First-principles data

formula & symmetry & case & theory & remark & Fermi-contact hyperfine coupling a for silicon-29 [MHz] & anisotropic ²⁹Si hyperfine constant b (A∥ = a + 2b) [MHz] \\
\hline
diamond cubic Si & #227 & Sn-N pair (Sn_{Si}–N_{Si}), charge 0, spin 1/2, about C3v symmetry, nucleus: Si with 4 Si at 2.35 to 2.36 Å, 6.0 Å from the atom with the most spin, mean of 3 alike & DD-PBE0 on HSE06 geometries & the isotropic part lacks core polarization & -19.2 & -1.50 \\
4H-SiC & - & H-B pair (H_{i}–B_{C}), 4H polytype, charge -1, spin 1/2, on the quasi-cubic site of C, about Cs symmetry, nucleus: Si with 1 H at 1.68 Å, 3 C at 1.87 to 1.90 Å and 1 B at 1.98 Å, 1.68 Å from the atom with the most spin & r²SCAN on HSE06 geometries & this charge is never the stable one; the isotropic part lacks core polarization & -44.9 & -4.89 \\
α-quartz SiO2 & P3221 & Ga on Si's site next to N on O's site, charge 0, spin 1, about C1 symmetry, nucleus: Si with 3 O at 1.59 Å and 1 N at 1.77 Å, 1.77 Å from the atom with the most spin & hybrid DFT (HSE06) & the isotropic part lacks core polarization & 26.6 & -0.82 \\
β-Si3N4 & - & C-Al pair (C_{N}–Al_{Si}), charge +1, spin 1/2, on the N site with 3 Si at a mean 1.73 Å, about C1 symmetry, nucleus: Si with 3 N at 1.71 to 1.73 Å and 1 C at 1.93 Å, 1.93 Å from the atom with the most spin, the higher in isotropic coupling's size of 2 such & r²SCAN on HSE06 geometries & the isotropic part lacks core polarization & 21.2 & -1.67 \\